Computed values

[r²SCAN] Ga2AlP2As [P-3m1], on the lattice of In2AlP2As: density of electronic states g(E) within roughly 0.2 eV on either side of the Fermi level = 0.448 states/eV per atom
[PET-OMat-S (machine-learned potential)] BeZn3S4 [P-43m]: lowest zone-center optical phonon frequency (negative if imaginary) = 94.08 cm⁻¹, average lattice thermal conductivity at 300 K = 15.53 W/(m·K), average lattice thermal conductivity of the isotopically pure crystal at 300 K = 16.82 W/(m·K)
[SCAN] YAuSi [P63mc] (remark: doubtful): density of electronic states g(E) within roughly 0.2 eV on either side of the Fermi level = 0.437 states/eV per atom
[r2SCAN+D3(BJ)] Sn3S5Se [P3m1] (remark: without LO-TO splitting): top zone-centre optical mode = 366 cm⁻¹
[LDA] BaRuZnGe2 [I-4m2]: heat of formation = -0.3 eV/atom
[EAM (force field)] PdNi5 [P-6m2] (remark: without LO-TO splitting): top zone-centre optical mode = 297 cm⁻¹
[r²SCAN] CdPd5As [P4/mmm]: lowest zone-center optical phonon frequency (negative if imaginary) = 85.28 cm⁻¹
[r²SCAN] Nb2MoNi [P4/mmm]: D_calc = 9.098 g/cm^3, mean nearest-neighbour (NN) spacing = 2.717 angstrom, cell length a = 3.220 angstrom, c-axis lattice parameter = 5.993 angstrom, average distance from the Ni site to its 14 nearest neighbors = 2.896 angstrom
[PBEsol] Sc2Ti4C3 [C2/m]: lowest zone-center optical phonon frequency (negative if imaginary) = 172.4 cm⁻¹
[SevenNet-l3i5 (machine-learned potential)] YCuGa5 [P4/mmm]: B0 = 75 GPa
[LDA] In2GaAs3 [P3m1]: heat of formation = -0.2 eV/atom
[SCAN] BeCd4STe4 [Imm2] (remark: doubtful: it includes the strain energy of another functional's geometry): ΔE_mix vs. Imm2 Be5STe4 and Imm2 Cd5STe4 = 57.61 meV/atom